compound	symmetry	case	functional	remark	result
clean Ge(001)-(2×1) apart from the reaction site	-	reaction SbH2* → SbH* + H* (decomposition of an adsorbed fragment; the group's H moves to a surface Ge atom that is bonded to its site, and its Sb atom bonds to a surface Ge atom that is bonded to its site) at neighbouring atoms of two dimers in one row (Ge-SbH2 and Ge-H), 2.56 nm² cell	r²SCAN+rVV10	a state with two lone dangling bonds may have a lower, spin-polarized form	zero-point correction to ΔE_rxn 0.03 eV
GaAl₇N₈	No. 8	Mn on the Al site, an ordered alloy, on the 4b site with 4 N neighbours at a mean 1.89 Å	DD-RSH-CAM	this method missed its lab check on levels	luminescence band width at 300 K for capture of an electron by the defect with charge 0 0.67 eV
freestanding (111)-oriented monoclinic HfO₂ (P21/c) thin film with a thickness of 6 cation layers	-	bare, doped with 1 La for Hf and 1 interstitial H per 49 Å² cell, dopants in the second cation layer	r²SCAN on r²SCAN+rVV10 geometries	the same calculation in r2SCAN+rVV10 missed its lab check	ΔE_seg referenced to the film's central layers (negative if exothermic) -1.091 eV per La
gas-phase ligand exchange between SiCl₂(CH₂CH₃)₂ and Zn(C₂H₅)₂ to form SiCl(CH₂CH₃)₃ and Zn(C₂H₅)Cl	-	-	transition-state theory with Eckart tunneling on PBE0-D3(BJ)//ωB97X-D3(BJ)	not checked against measurements	log10 k_HPL at 100 °C (k in cm³/molecule/s) -31.7; log10 k_HPL at 200 °C (k in cm³/molecule/s) -28.4; log10 k_HPL at 300 °C (k in cm³/molecule/s) -26.3; log10 k_HPL at 400 °C (k in cm³/molecule/s) -24.7